Calculated properties

[r2SCAN molecular dynamics] chlorinated monoclinic HfO2(-111), with 2.3 terminal Cl and 6.9 bridging Cl per nm², recoil ejection of HfCl from the surface, kick along the outward normal to the group HfCl as a whole with ligands that it shared with its neighbours, which has 6 Hf-O, 1 Hf-Cl and 1 Cl-Hf bonds to the surface and whose Hf lies 2.88 Å below the highest atom, 1.31 nm² cell at 0 K, one trajectory after a recoil of 15.58 eV, the departing fragment being the kicked atoms with any ligands that hung on them, less any that have broken away (remark: may be off, as the trajectory didn't conserve energy well): magnetic moment within the departing fragment's atomic spheres (at 344.68 fs) = 0.00 μB, magnetic moment within the departing fragment's atomic spheres (at 392.68 fs) = 0.03 μB